Relaxed structures from a DFT study of Cl on O's site next to Sc on Zr's site in ZrO2 (P21/c)

They can include metastable forms and reference structures, such as a clean host or a free molecule. Learned potentials proposed many of the starting structures, and made any amorphous part.

A periodic cell (ClO95ScZr47, charge +2), relaxed in HSE06:
144
Lattice="-4.2653 -10.3944 -5.2491 4.2653 -10.3944 5.2491 -11.1837 5.1972 5.2491" pbc="T T T"
Zr -3.379 -10.168 -3.721
O -4.94 -9.06 -2.764
O -4.476 -11.741 -2.509
O -4.455 -6.526 -2.519
O -2.615 -9.49 -1.857
O -2.611 -14.712 -1.824
O -7.761 -9.52 -1.849
O -2.503 -4.215 -1.726
Zr -6.049 -10.605 -1.542
Zr -6.074 -5.442 -1.539
Zr -3.791 -13.208 -1.065
Zr -8.965 -8.025 -1.102
Zr -3.803 -8.002 -1.101
O -2.07 -17.35 -0.833
O -7.238 -12.093 -0.814
O -2.091 -12.098 -0.772
O -12.453 -6.864 -0.773
O -7.251 -6.921 -0.808
O -2.094 -6.857 -0.778
O -0.176 -19.475 -0.126
O -5.37 -14.336 -0.113
O -0.231 -14.33 -0.118
O -10.546 -9.12 -0.112
O -5.369 -9.13 -0.145
O -0.236 -9.147 -0.101
O -5.525 -3.988 -0.06
O -0.248 -3.963 -0.109
O -10.55 -3.93 -0.119
O -0.077 -1.268 0.024
O -4.921 -11.658 0.11
O -10.091 -6.466 0.117
O -4.907 -6.461 0.101
O -3.09 -3.384 0.685
O -3.05 -13.884 0.808
O -8.191 -8.701 0.765
O -3.041 -8.678 0.779
O -13.331 -3.496 0.793
O -8.255 -3.473 0.821
Zr -1.359 -17.977 1.093
Zr -6.484 -12.768 1.091
Zr -1.347 -12.771 1.124
Zr -11.658 -7.574 1.103
Zr -6.49 -7.57 1.084
Zr -1.347 -7.57 1.111
Zr -11.628 -2.384 1.114
Zr -1.347 -2.477 1.208
Zr -6.556 -2.385 1.152
Zr -4.262 -15.373 1.531
Zr 0.868 -15.424 1.466
Zr -9.394 -10.165 1.521
Zr -4.258 -10.17 1.505
Zr -9.415 -4.995 1.528
Zr -4.244 -4.952 1.512
Zr 0.919 -4.992 1.541
Zr -4.262 0.212 1.529
Zr 0.853 -10.193 1.551
O -2.527 -0.9 1.743
O -2.534 -16.479 1.812
O -7.703 -11.309 1.841
O -2.575 -11.28 1.824
O -12.888 -6.104 1.837
O -7.7 -6.105 1.836
O -2.529 -6.055 1.816
O -7.698 -0.88 1.858
O -5.831 -14.252 2.507
O -0.642 -14.292 2.518
O -10.979 -9.063 2.507
O -5.826 -9.045 2.486
O -0.65 -9.036 2.525
O -10.975 -3.883 2.519
O -5.821 -3.857 2.529
O -0.665 -3.865 2.533
O -5.829 1.333 2.515
O -5.365 -16.926 2.746
O -10.509 -11.732 2.737
O -5.365 -11.718 2.74
O -10.541 -6.537 2.747
O -5.345 -6.509 2.72
O -0.31 -11.706 2.759
O -0.213 -6.521 2.751
O -10.465 -1.387 2.752
O -5.37 -1.327 2.756
Cl 2.214 -13.046 3.18
O -8.639 -14.68 3.394
O -3.507 -14.708 3.42
O -8.625 -9.473 3.376
O -3.503 -9.477 3.393
O -8.637 -4.33 3.428
O -3.46 -4.257 3.361
O -8.643 0.904 3.433
O 1.623 -9.662 3.545
Zr -6.933 -15.808 3.727
Zr -12.08 -10.61 3.709
Zr -6.922 -10.594 3.705
Zr -1.831 -10.594 3.728
Zr -12.094 -5.418 3.726
Zr -6.919 -5.417 3.717
Zr -1.785 -5.419 3.733
Zr -11.938 -0.326 3.75
Zr -6.929 -0.21 3.739
Zr -4.706 -13.211 4.148
Zr -9.844 -8.026 4.146
Zr -4.684 -7.994 4.124
Zr -4.689 -2.807 4.144
Zr -9.844 2.372 4.136
Zr -9.777 -13.168 4.155
Sc 0.016 -13.189 4.249
Zr 0.452 -8.017 4.17
Zr -9.815 -2.876 4.176
O -2.992 -12.115 4.462
O -8.133 -12.049 4.498
O -8.141 -6.891 4.486
O -2.984 -6.884 4.456
O -8.126 -1.725 4.462
O -6.252 -9.105 5.108
O -1.118 -9.132 5.139
O -6.256 -3.935 5.14
O -5.79 -6.464 5.344
O -0.722 -11.657 5.398
O -10.951 -11.641 5.357
O -5.806 -11.643 5.369
O -10.939 -6.475 5.402
O -0.643 -6.477 5.367
O -10.915 -1.298 5.378
O -5.8 -1.257 5.364
O -9.038 -8.796 5.972
O -3.924 -8.69 6.023
O -3.909 -3.506 6.009
O -9.131 1.74 6.048
O 1.197 -8.665 6.064
O -9.087 -3.505 6.1
Zr -7.334 -7.612 6.292
Zr -2.213 -7.586 6.349
Zr -7.367 -2.363 6.325
Zr -5.085 -4.989 6.744
Zr -5.108 -10.169 6.752
O -3.414 -6.096 7.079
O -8.543 -6.033 7.111
O -8.557 -0.869 7.059
O -8.584 -11.301 7.153
O -6.666 -9.119 7.735
O -6.686 -3.851 7.754
O -6.218 -6.534 7.961
Zr -7.683 -5.219 8.882

A periodic cell (ClO95ScZr47), relaxed in HSE06:
144
Lattice="-4.2653 -10.3944 -5.2491 4.2653 -10.3944 5.2491 -11.1837 5.1972 5.2491" pbc="T T T"
Zr -3.358 -10.177 -3.745
O -4.939 -9.089 -2.762
O -4.488 -11.75 -2.453
O -4.501 -6.571 -2.526
O -2.609 -14.699 -1.822
O -7.763 -9.517 -1.849
O -2.618 -9.518 -1.824
O -2.756 -4.425 -1.773
Zr -6.045 -10.608 -1.524
Zr -6.102 -5.496 -1.545
Zr -3.801 -13.221 -1.063
Zr -8.975 -8.03 -1.097
Zr -3.808 -8.026 -1.103
O -2.084 -17.299 -0.806
O -7.237 -12.095 -0.807
O -2.097 -12.099 -0.784
O -7.26 -6.951 -0.79
O -12.405 -6.885 -0.79
O -2.085 -6.938 -0.805
O -0.166 -19.477 -0.142
O -5.382 -14.338 -0.108
O -0.229 -14.314 -0.106
O -10.537 -9.117 -0.116
O -5.385 -9.138 -0.122
O -0.223 -9.123 -0.118
O -5.497 -4.004 -0.092
O -0.242 -3.958 -0.074
O -10.529 -3.927 -0.111
O -4.922 -11.659 0.141
O -10.068 -6.458 0.124
O -4.92 -6.481 0.111
O -3.057 -13.887 0.814
O -8.204 -8.686 0.805
O -3.06 -8.682 0.803
O -13.322 -3.474 0.807
O -8.235 -3.453 0.828
O -3.098 -3.466 0.762
Zr -1.325 -17.992 1.072
Zr -6.491 -12.764 1.106
Zr -1.344 -12.762 1.085
Zr -11.647 -7.57 1.101
Zr -6.49 -7.576 1.109
Zr -1.338 -7.586 1.102
Zr -11.621 -2.364 1.115
Zr -6.532 -2.362 1.132
Zr -1.29 -2.432 1.21
Zr -4.266 -15.381 1.533
Zr 0.9 -15.372 1.532
Zr -9.397 -10.166 1.546
Zr -4.254 -10.174 1.532
Zr 0.935 -10.146 1.499
Zr -9.405 -4.98 1.535
Zr -4.244 -4.985 1.534
Zr 0.919 -4.987 1.524
Zr -4.24 0.203 1.515
O -2.571 -16.523 1.824
O -7.685 -11.277 1.843
O -2.547 -11.276 1.824
O -12.822 -6.075 1.84
O -7.675 -6.061 1.81
O -2.529 -6.081 1.825
O -7.702 -0.851 1.821
O -2.523 -0.914 1.783
O -0.768 -14.303 2.503
O -5.824 -14.246 2.51
O -5.825 -9.051 2.515
O -0.688 -9.069 2.506
O -10.965 -9.033 2.517
O -0.668 -3.879 2.539
O -10.967 -3.845 2.516
O -5.814 -3.849 2.508
O -5.819 1.335 2.5
O -0.24 -11.78 2.736
O -5.355 -6.526 2.738
O -0.206 -6.537 2.746
O -5.374 -1.32 2.736
O -5.363 -16.935 2.753
O -10.497 -11.676 2.751
O -5.359 -11.722 2.76
O -10.5 -6.517 2.752
O -10.527 -1.305 2.757
O -8.621 -14.679 3.414
O -3.527 -14.739 3.44
O -3.505 -9.514 3.433
O 1.659 -9.476 3.375
O -8.651 -4.313 3.441
O -3.482 -4.302 3.41
O -8.661 0.932 3.426
O -8.65 -9.512 3.452
Zr -6.932 -15.802 3.731
Zr -12.07 -10.595 3.732
Zr -6.916 -10.591 3.738
Zr -1.79 -10.608 3.711
Zr -12.079 -5.407 3.725
Zr -6.932 -5.405 3.724
Zr -1.781 -5.433 3.735
Zr -12.117 -0.209 3.743
Zr -6.948 -0.178 3.711
Cl 2.36 -12.29 4.04
Zr 0.18 -13.349 4.136
Zr 0.469 -8.03 4.141
Zr -9.846 -2.794 4.147
Zr -4.689 -2.806 4.138
Zr -9.788 -13.162 4.156
Zr -4.696 -13.209 4.156
Zr -9.83 -7.996 4.164
Zr -4.7 -8.006 4.159
Zr -9.887 2.447 4.169
O -2.962 -12.131 4.445
O -8.087 -6.951 4.406
O -2.977 -6.916 4.447
O -8.123 -1.686 4.421
O -8.099 -12.08 4.474
O -1.106 -9.154 5.132
O -6.254 -3.916 5.109
O -6.27 -9.11 5.153
O -5.78 -6.444 5.348
O -0.654 -11.702 5.357
O -10.941 -11.635 5.368
O -5.789 -11.638 5.382
O -0.657 -6.471 5.372
O -10.951 -6.447 5.365
O -10.961 -1.261 5.369
O -5.793 -1.236 5.357
O -10.926 3.88 5.485
O -3.942 -8.667 6.05
O 1.227 -8.71 6.022
O -3.921 -3.472 6.021
O -9.108 -3.393 6.043
O -9.087 1.715 6.048
O -9.115 -8.616 6.112
Zr -2.221 -7.582 6.349
Zr -7.36 -2.327 6.309
Zr -7.374 -7.511 6.365
Zr -5.161 -10.133 6.799
Zr -5.098 -4.975 6.751
O -8.458 -5.881 6.864
O -8.564 -11.248 7.071
O -3.388 -6.063 7.062
O -8.545 -0.853 7.067
O -6.607 -3.742 7.694
O -6.739 -9.015 7.788
O -6.187 -6.463 7.972
Sc -7.669 -5.072 8.76

A periodic cell (ClO95ScZr47, charge -1, net moment 1 μB), relaxed in HSE06:
144
Lattice="-4.2653 -10.3944 -5.2491 4.2653 -10.3944 5.2491 -11.1837 5.1972 5.2491" pbc="T T T"
Zr -3.366 -10.182 -3.75
O -4.947 -9.094 -2.765
O -4.494 -11.756 -2.468
O -4.475 -6.58 -2.538
O -2.614 -14.704 -1.827
O -7.764 -9.525 -1.85
O -2.626 -9.531 -1.831
O -2.708 -4.466 -1.817
Zr -6.048 -10.615 -1.53
Zr -6.037 -5.448 -1.533
Zr -3.804 -13.225 -1.069
Zr -8.951 -8.021 -1.101
Zr -3.81 -8.029 -1.107
O -2.086 -17.303 -0.811
O -7.24 -12.105 -0.812
O -2.1 -12.103 -0.793
O -2.072 -6.966 -0.815
O -12.409 -6.892 -0.796
O -7.239 -6.95 -0.791
O -0.173 -19.485 -0.138
O -5.385 -14.34 -0.114
O -0.224 -14.319 -0.127
O -10.532 -9.118 -0.124
O -5.387 -9.149 -0.127
O -0.227 -9.138 -0.119
O -0.244 -3.965 -0.081
O -10.542 -3.935 -0.121
O -5.64 -3.985 0.005
O -4.925 -11.666 0.132
O -10.068 -6.458 0.118
O -4.898 -6.504 0.123
O -3.062 -13.888 0.803
O -8.206 -8.684 0.805
O -3.059 -8.695 0.797
O -13.328 -3.481 0.802
O -3.109 -3.498 0.764
O -8.279 -3.424 0.85
Zr -1.334 -17.985 1.08
Zr -6.489 -12.773 1.101
Zr -1.339 -12.764 1.09
Zr -11.647 -7.575 1.09
Zr -6.494 -7.568 1.098
Zr -1.343 -7.59 1.098
Zr -11.615 -2.376 1.102
Zr -6.52 -2.368 1.131
Zr -1.306 -2.439 1.192
Zr -4.249 -15.384 1.541
Zr 0.91 -15.378 1.524
Zr -9.4 -10.171 1.535
Zr -4.258 -10.178 1.528
Zr 0.925 -10.165 1.506
Zr -9.405 -4.977 1.532
Zr -4.269 -4.995 1.538
Zr 0.911 -4.991 1.518
Zr -4.254 0.199 1.505
O -2.564 -16.525 1.825
O -7.686 -11.278 1.828
O -2.568 -11.289 1.823
O -12.828 -6.081 1.828
O -7.681 -6.057 1.814
O -2.538 -6.093 1.826
O -2.534 -0.925 1.772
O -7.709 -0.842 1.831
O -5.83 -14.254 2.504
O -0.787 -14.311 2.453
O -5.83 -9.056 2.508
O -0.689 -9.067 2.504
O -10.968 -9.04 2.503
O -10.975 -3.855 2.514
O -0.676 -3.881 2.529
O -5.819 1.333 2.495
O -5.824 -3.853 2.553
O -5.363 -16.937 2.75
O -0.262 -11.775 2.718
O -10.502 -11.685 2.745
O -10.508 -6.526 2.742
O -5.365 -6.531 2.741
O -0.208 -6.536 2.744
O -10.518 -1.32 2.747
O -5.373 -1.326 2.743
O -5.366 -11.73 2.752
O -8.631 -14.692 3.415
O -3.522 -14.72 3.434
O -8.657 -9.524 3.444
O -3.508 -9.512 3.427
O 1.653 -9.491 3.384
O -3.486 -4.308 3.415
O -8.664 0.928 3.432
O -8.664 -4.326 3.454
Zr -6.932 -15.808 3.724
Zr -12.072 -10.599 3.727
Zr -6.919 -10.597 3.73
Zr -1.787 -10.625 3.709
Zr -12.083 -5.414 3.719
Zr -6.938 -5.406 3.731
Zr -1.786 -5.436 3.731
Zr -12.123 -0.218 3.72
Zr -6.951 -0.183 3.708
Cl 2.33 -12.329 4.009
Zr 0.466 -8.034 4.137
Zr -4.697 -2.814 4.146
Zr 0.154 -13.421 4.168
Zr -9.799 -13.171 4.155
Zr -4.693 -13.216 4.155
Zr -9.833 -8.002 4.152
Zr -4.703 -8.015 4.154
Zr -9.853 -2.8 4.15
Zr -9.894 2.437 4.163
O -2.979 -12.121 4.449
O -8.088 -6.961 4.399
O -2.982 -6.917 4.446
O -8.125 -1.697 4.423
O -8.099 -12.099 4.452
O -6.272 -9.113 5.142
O -1.114 -9.144 5.124
O -6.265 -3.922 5.131
O -5.784 -6.447 5.349
O -0.677 -11.676 5.363
O -10.943 -11.644 5.357
O -5.8 -11.634 5.372
O -10.945 -6.456 5.352
O -0.658 -6.471 5.37
O -10.959 -1.27 5.37
O -5.8 -1.244 5.358
O -10.948 3.884 5.463
O -3.945 -8.667 6.047
O 1.22 -8.712 6.022
O -3.927 -3.476 6.028
O -9.094 1.716 6.047
O -9.112 -8.62 6.095
O -9.12 -3.396 6.052
Zr -2.22 -7.583 6.344
Zr -7.37 -2.339 6.315
Zr -7.379 -7.519 6.361
Zr -5.159 -10.143 6.794
Zr -5.109 -4.982 6.759
O -8.458 -5.884 6.859
O -8.546 -11.261 7.036
O -3.393 -6.069 7.059
O -8.549 -0.853 7.062
O -6.624 -3.755 7.71
O -6.727 -9.022 7.774
O -6.19 -6.472 7.971
Sc -7.679 -5.103 8.783

A periodic cell (ClO95ScZr47, charge +2), relaxed in DD-r2SCAN (20.6% exact exchange):
144
Lattice="-4.2734 -10.3983 -5.2344 4.2734 -10.3983 5.2344 -11.1317 5.1992 5.2344" pbc="T T T"
Zr -3.389 -10.179 -3.709
O -4.946 -9.061 -2.747
O -4.469 -11.747 -2.505
O -4.446 -6.529 -2.51
O -2.633 -14.746 -1.792
O -7.765 -9.549 -1.82
O -2.634 -9.517 -1.826
O -2.511 -4.218 -1.704
Zr -6.039 -10.605 -1.533
Zr -6.065 -5.441 -1.529
Zr -3.789 -13.208 -1.06
Zr -8.948 -8.024 -1.096
Zr -3.801 -8.001 -1.094
O -2.05 -17.387 -0.852
O -7.205 -12.124 -0.83
O -2.073 -12.13 -0.79
O -7.217 -6.952 -0.826
O -12.404 -6.895 -0.79
O -2.081 -6.875 -0.787
O -0.187 -19.488 -0.116
O -5.366 -14.345 -0.103
O -0.242 -14.338 -0.107
O -0.247 -9.153 -0.09
O -10.528 -9.126 -0.102
O -5.364 -9.136 -0.135
O -0.259 -3.97 -0.099
O -10.531 -3.935 -0.11
O -5.521 -3.993 -0.049
O -0.063 -1.273 0.025
O -4.902 -11.66 0.106
O -10.056 -6.468 0.114
O -4.89 -6.461 0.101
O -3.096 -3.375 0.701
O -3.061 -13.863 0.832
O -8.186 -8.68 0.787
O -3.05 -8.656 0.804
O -13.311 -3.475 0.815
O -8.252 -3.448 0.845
Zr -1.352 -17.99 1.094
Zr -6.462 -12.779 1.092
Zr -1.341 -12.782 1.124
Zr -11.623 -7.583 1.104
Zr -6.469 -7.579 1.085
Zr -1.34 -7.579 1.114
Zr -11.592 -2.391 1.113
Zr -1.343 -2.482 1.207
Zr -6.538 -2.391 1.157
Zr -4.248 -15.385 1.529
Zr 0.868 -15.432 1.466
Zr -9.366 -10.175 1.52
Zr -4.244 -10.18 1.504
Zr -9.387 -5.003 1.527
Zr -4.231 -4.962 1.512
Zr 0.917 -4.999 1.54
Zr -4.248 0.206 1.528
Zr 0.855 -10.207 1.552
O -2.502 -0.882 1.723
O -2.502 -16.459 1.786
O -7.658 -11.289 1.818
O -2.542 -11.257 1.798
O -12.827 -6.08 1.814
O -7.656 -6.082 1.811
O -2.5 -6.037 1.797
O -7.652 -0.852 1.833
O -5.815 -14.256 2.509
O -0.639 -14.298 2.523
O -10.949 -9.064 2.51
O -5.81 -9.047 2.488
O -0.647 -9.041 2.53
O -10.944 -3.882 2.522
O -5.806 -3.857 2.532
O -0.665 -3.864 2.536
O -5.813 1.334 2.518
O -5.334 -16.936 2.735
O -10.464 -11.738 2.728
O -5.333 -11.727 2.729
O -10.496 -6.541 2.736
O -5.316 -6.515 2.712
O -0.197 -6.528 2.74
O -10.419 -1.389 2.741
O -5.341 -1.33 2.748
O -0.295 -11.717 2.75
Cl 2.222 -13.058 3.216
O -8.623 -14.712 3.411
O -3.507 -14.743 3.436
O -8.608 -9.502 3.391
O -3.505 -9.512 3.413
O -8.621 -4.359 3.443
O -3.458 -4.285 3.378
O -8.631 0.874 3.453
O 1.612 -9.695 3.562
Zr -6.899 -15.809 3.72
Zr -12.034 -10.61 3.703
Zr -6.889 -10.593 3.698
Zr -1.812 -10.594 3.722
Zr -12.047 -5.415 3.72
Zr -6.887 -5.415 3.711
Zr -1.767 -5.419 3.727
Zr -11.886 -0.324 3.741
Zr -6.899 -0.205 3.734
Zr -9.741 -13.17 4.147
Zr -4.681 -13.212 4.139
Zr -9.805 -8.024 4.137
Zr -4.659 -7.994 4.117
Zr -4.665 -2.803 4.137
Zr -9.806 2.379 4.131
Sc 0.018 -13.19 4.242
Zr 0.465 -8.018 4.161
Zr -9.775 -2.874 4.168
O -2.947 -12.152 4.428
O -2.942 -6.915 4.426
O -8.07 -1.755 4.431
O -8.079 -12.077 4.469
O -8.087 -6.918 4.455
O -6.223 -9.112 5.103
O -1.105 -9.137 5.134
O -6.229 -3.94 5.135
O -10.895 -11.645 5.339
O -5.75 -6.465 5.33
O -0.615 -6.478 5.348
O -5.759 -1.256 5.348
O -0.702 -11.658 5.384
O -5.764 -11.646 5.35
O -10.882 -6.477 5.384
O -10.857 -1.298 5.36
O -9.007 -8.776 5.978
O -3.912 -8.666 6.034
O -3.898 -3.481 6.019
O 1.198 -8.644 6.071
O -9.058 -3.484 6.109
O -9.107 1.77 6.06
Zr -7.295 -7.615 6.281
Zr -2.184 -7.595 6.335
Zr -7.324 -2.37 6.312
Zr -5.074 -10.177 6.736
Zr -5.05 -4.995 6.729
O -3.36 -6.072 7.04
O -8.489 -0.841 7.019
O -8.523 -11.286 7.124
O -8.48 -6.018 7.073
O -6.628 -9.119 7.722
O -6.646 -3.848 7.742
O -6.169 -6.538 7.941
Zr -7.634 -5.221 8.865

A periodic cell (ClO95ScZr47), relaxed in DD-r2SCAN (20.6% exact exchange):
144
Lattice="-4.2734 -10.3983 -5.2344 4.2734 -10.3983 5.2344 -11.1317 5.1992 5.2344" pbc="T T T"
Zr -3.364 -10.186 -3.738
O -4.942 -9.089 -2.751
O -4.473 -11.755 -2.468
O -4.49 -6.577 -2.53
O -2.626 -14.733 -1.799
O -7.762 -9.546 -1.827
O -2.636 -9.55 -1.801
O -2.775 -4.462 -1.749
Zr -6.029 -10.608 -1.526
Zr -6.088 -5.493 -1.543
Zr -3.795 -13.221 -1.069
Zr -8.954 -8.029 -1.098
Zr -3.8 -8.025 -1.104
O -2.059 -17.334 -0.833
O -7.199 -12.127 -0.833
O -2.074 -12.131 -0.81
O -7.221 -6.98 -0.813
O -2.059 -6.971 -0.83
O -12.352 -6.916 -0.814
O -0.171 -19.483 -0.134
O -5.372 -14.347 -0.109
O -0.234 -14.324 -0.103
O -10.513 -9.126 -0.113
O -5.375 -9.145 -0.118
O -0.227 -9.134 -0.114
O -5.484 -4.008 -0.087
O -0.243 -3.964 -0.074
O -10.504 -3.932 -0.109
O -4.897 -11.662 0.126
O -10.029 -6.46 0.113
O -4.896 -6.481 0.101
O -3.062 -13.867 0.827
O -8.194 -8.664 0.821
O -3.064 -8.661 0.818
O -13.298 -3.451 0.824
O -8.224 -3.432 0.844
O -3.095 -3.444 0.769
Zr -1.314 -18.004 1.066
Zr -6.464 -12.775 1.097
Zr -1.334 -12.773 1.077
Zr -11.606 -7.579 1.096
Zr -6.465 -7.585 1.103
Zr -1.324 -7.598 1.095
Zr -11.58 -2.373 1.107
Zr -6.507 -2.37 1.128
Zr -1.284 -2.436 1.19
Zr -4.247 -15.393 1.522
Zr 0.903 -15.386 1.524
Zr -9.364 -10.177 1.536
Zr -4.236 -10.184 1.522
Zr 0.949 -10.163 1.496
Zr -9.371 -4.989 1.527
Zr -4.224 -4.994 1.526
Zr 0.922 -4.995 1.516
Zr -4.222 0.197 1.507
O -2.491 -0.893 1.747
O -2.536 -16.502 1.794
O -7.635 -11.257 1.811
O -2.513 -11.256 1.792
O -12.761 -6.052 1.806
O -2.493 -6.059 1.791
O -7.627 -6.041 1.783
O -7.652 -0.83 1.792
O -0.761 -14.304 2.499
O -5.802 -14.25 2.504
O -5.803 -9.053 2.51
O -0.674 -9.07 2.503
O -10.929 -9.036 2.513
O -5.794 -3.851 2.505
O -0.663 -3.874 2.529
O -10.931 -3.848 2.511
O -5.798 1.336 2.496
O -5.327 -16.945 2.734
O -0.219 -11.786 2.718
O -10.448 -11.688 2.733
O -5.323 -11.73 2.739
O -10.453 -6.525 2.734
O -5.32 -6.532 2.72
O -0.184 -6.542 2.727
O -10.477 -1.313 2.739
O -5.338 -1.326 2.72
O -3.519 -14.769 3.448
O -8.599 -14.711 3.423
O -3.497 -9.544 3.441
O 1.657 -9.526 3.394
O -3.474 -4.329 3.415
O -8.636 0.902 3.436
O -8.629 -9.545 3.46
O -8.631 -4.345 3.453
Zr -6.894 -15.804 3.715
Zr -12.018 -10.595 3.716
Zr -6.88 -10.591 3.724
Zr -1.768 -10.608 3.696
Zr -12.027 -5.404 3.712
Zr -6.896 -5.405 3.714
Zr -1.756 -5.432 3.719
Zr -12.065 -0.208 3.727
Zr -6.909 -0.179 3.7
Cl 2.398 -12.351 3.958
Zr 0.194 -13.347 4.122
Zr -9.746 -13.164 4.139
Zr -4.666 -13.21 4.14
Zr -9.785 -7.996 4.148
Zr -4.67 -8.005 4.143
Zr 0.489 -8.034 4.124
Zr -9.801 -2.793 4.134
Zr -4.659 -2.804 4.124
Zr -9.836 2.446 4.149
O -2.914 -12.165 4.407
O -8.036 -12.115 4.434
O -8.027 -6.984 4.369
O -2.93 -6.945 4.407
O -8.06 -1.721 4.383
O -1.088 -9.161 5.12
O -6.237 -9.117 5.14
O -6.222 -3.921 5.101
O -0.623 -11.704 5.333
O -10.88 -11.638 5.342
O -10.888 -6.45 5.34
O -0.623 -6.473 5.345
O -5.734 -6.447 5.323
O -10.901 -1.26 5.342
O -5.747 -1.238 5.334
O -5.741 -11.641 5.356
O -10.884 3.901 5.434
O 1.23 -8.687 6.025
O -3.922 -8.647 6.05
O -3.903 -3.45 6.022
O -9.082 -8.597 6.114
O -9.081 -3.366 6.052
O -9.059 1.746 6.052
Zr -2.186 -7.59 6.326
Zr -7.327 -7.522 6.345
Zr -7.313 -2.34 6.293
Zr -5.061 -4.983 6.731
Zr -5.118 -10.146 6.774
O -8.375 -5.854 6.81
O -8.492 -11.228 7.025
O -3.331 -6.042 7.016
O -8.471 -0.824 7.018
O -6.567 -3.748 7.684
O -6.688 -9.025 7.765
O -6.127 -6.474 7.94
Sc -7.607 -5.091 8.762

A periodic cell (ClO95ScZr47, charge -1, net moment 1 μB), relaxed in DD-r2SCAN (20.6% exact exchange):
144
Lattice="-4.2734 -10.3983 -5.2344 4.2734 -10.3983 5.2344 -11.1317 5.1992 5.2344" pbc="T T T"
Zr -3.371 -10.187 -3.74
O -4.948 -9.091 -2.75
O -4.479 -11.758 -2.478
O -4.464 -6.581 -2.537
O -2.63 -14.734 -1.803
O -2.642 -9.558 -1.805
O -7.761 -9.549 -1.825
O -2.718 -4.497 -1.798
Zr -6.031 -10.611 -1.529
Zr -6.021 -5.44 -1.528
Zr -3.796 -13.221 -1.072
Zr -8.927 -8.016 -1.099
Zr -3.8 -8.024 -1.105
O -2.061 -17.333 -0.834
O -7.201 -12.132 -0.833
O -2.076 -12.131 -0.817
O -7.2 -6.971 -0.809
O -2.045 -6.995 -0.837
O -12.355 -6.919 -0.817
O -0.178 -19.488 -0.128
O -5.375 -14.345 -0.111
O -0.226 -14.324 -0.124
O -5.376 -9.15 -0.12
O -10.505 -9.122 -0.118
O -0.229 -9.144 -0.112
O -0.243 -3.968 -0.078
O -10.514 -3.938 -0.115
O -5.627 -3.992 0.017
O -4.9 -11.664 0.119
O -10.028 -6.457 0.11
O -4.872 -6.497 0.116
O -3.065 -13.865 0.816
O -8.195 -8.657 0.823
O -3.06 -8.67 0.814
O -13.301 -3.454 0.822
O -3.103 -3.478 0.774
O -8.266 -3.4 0.869
Zr -1.322 -17.993 1.077
Zr -6.462 -12.78 1.096
Zr -1.327 -12.77 1.083
Zr -11.605 -7.579 1.087
Zr -6.466 -7.573 1.095
Zr -1.328 -7.597 1.094
Zr -11.573 -2.382 1.097
Zr -6.496 -2.372 1.132
Zr -1.299 -2.44 1.176
Zr -4.229 -15.391 1.533
Zr 0.917 -15.386 1.517
Zr -9.365 -10.178 1.528
Zr -4.239 -10.183 1.522
Zr 0.938 -10.179 1.506
Zr -9.37 -4.983 1.527
Zr -4.249 -5 1.537
Zr 0.915 -4.995 1.512
Zr -4.236 0.197 1.499
O -2.503 -0.903 1.743
O -2.531 -16.504 1.798
O -7.635 -11.253 1.799
O -2.535 -11.267 1.795
O -12.766 -6.054 1.797
O -2.503 -6.069 1.799
O -7.631 -6.033 1.791
O -7.658 -0.817 1.806
O -0.78 -14.309 2.445
O -5.807 -14.254 2.502
O -5.808 -9.054 2.507
O -0.676 -9.064 2.503
O -10.931 -9.04 2.5
O -10.938 -3.854 2.512
O -0.67 -3.873 2.523
O -5.796 1.339 2.494
O -5.803 -3.849 2.556
O -5.326 -16.943 2.734
O -0.243 -11.775 2.7
O -10.452 -11.691 2.73
O -5.329 -11.734 2.735
O -10.459 -6.529 2.726
O -5.33 -6.533 2.728
O -0.185 -6.538 2.728
O -10.466 -1.325 2.732
O -5.337 -1.326 2.731
O -8.608 -14.721 3.428
O -3.512 -14.746 3.442
O -3.498 -9.537 3.436
O 1.652 -9.532 3.402
O -3.476 -4.33 3.425
O -8.639 0.901 3.446
O -8.635 -9.553 3.455
O -8.643 -4.354 3.468
Zr -6.893 -15.807 3.711
Zr -12.019 -10.595 3.714
Zr -6.882 -10.594 3.719
Zr -1.763 -10.622 3.698
Zr -12.03 -5.408 3.707
Zr -6.902 -5.403 3.726
Zr -1.76 -5.431 3.719
Zr -12.069 -0.214 3.706
Zr -6.912 -0.179 3.701
Cl 2.366 -12.377 3.938
Zr -9.756 -13.169 4.142
Zr -4.661 -13.213 4.142
Zr -9.787 -7.998 4.138
Zr -4.671 -8.01 4.142
Zr 0.486 -8.034 4.123
Zr -9.806 -2.796 4.14
Zr -4.666 -2.807 4.137
Zr -9.843 2.441 4.147
Zr 0.169 -13.418 4.156
O -8.035 -12.131 4.414
O -2.933 -12.15 4.416
O -8.026 -6.99 4.366
O -2.935 -6.941 4.412
O -8.061 -1.728 4.389
O -6.238 -9.117 5.133
O -1.094 -9.146 5.114
O -6.232 -3.924 5.126
O -0.651 -11.674 5.346
O -10.882 -11.643 5.335
O -5.751 -11.634 5.348
O -10.882 -6.455 5.329
O -0.623 -6.469 5.346
O -5.737 -6.446 5.328
O -10.898 -1.265 5.347
O -5.753 -1.241 5.339
O -10.903 3.904 5.421
O 1.226 -8.688 6.025
O -3.908 -3.449 6.034
O -9.076 -8.597 6.096
O -3.923 -8.645 6.051
O -9.09 -3.366 6.064
O -9.063 1.75 6.053
Zr -2.184 -7.588 6.325
Zr -7.331 -7.526 6.346
Zr -7.322 -2.348 6.302
Zr -5.07 -4.985 6.742
Zr -5.115 -10.152 6.772
O -8.377 -5.855 6.808
O -8.471 -11.237 6.99
O -3.336 -6.044 7.017
O -8.474 -0.821 7.016
O -6.581 -3.756 7.701
O -6.675 -9.028 7.754
O -6.131 -6.479 7.943
Sc -7.617 -5.115 8.784
